According to LDA, the (110) surface of NbAuAl in I4mm (8.4 Å film) has a calculated bandgap energy of 0.00 eV. According to PBEsol, YFe2BSi in #107 (remark: doubtful: it relaxed to a cell whose proportions differ from the given one's by over 8%) has a ΔHf of -0.57 eV/atom. At the PBEsol level, CdZnS2 in #156 shows a unit-cell parameter a of 3.932 angstrom and a cell parameter along the c axis of 19.57 angstrom. According to r2SCAN, Mn2FeC6N6 in P-31m has a maximum spin magnetic moment on a single atom of 4.436 Bohr magnetons. At the WC level, the (1 1 0) surface of Pd4AuCu in #123 (t_film = 11.7 Å) (remark: doubtful: it includes the strain energy of another functional's geometry) shows a γ_surf of 1.89 J m-2. At the LDA level, Na4NiPtSe4 in Cm shows a volume of 20.4 Å³ per atom. According to r2SCAN, Fe4GaGe3 in R3 has a N(E) within ~0.4 eV of EF of 0.561 states/eV per atom, a spin polarization near the Fermi level of -37.43 % and a maximum spin magnetic moment on a single atom of 2.227 Bohr magnetons. According to HSE06+D3(BJ), Pb substituting for Sn (next to 3 S and 3 Se) in NbSn4S8Se2 in P-3m1 (1 in 16) has a N(E) within ~0.4 eV of EF of 0.142 states/eV per atom. According to r2SCAN, the (1 0 0) surface of MgTiIrPt in #119 (t_film = 10.3 Å) has a workfunction of 4.48 eV. According to HSE06, Bi2P2TeS in #31 (remark: doubtful: it includes the strain energy of another functional's geometry) has a ΔHf of 0.05 eV/atom. According to PET-OMat-S (machine-learned potential), MoWPt4 in #191 has an energy relative to the composition-weighted average of MoPt2 and WPt2 in their P6/mmm forms of -1.050 meV per atom. At the r2SCAN level, the point defect v_N^0 (site 2 of 3) in B6N3P2As in #156 (48 atoms per supercell) shows a N(E) within ~0.4 eV of EF of 0.078 states/eV per atom.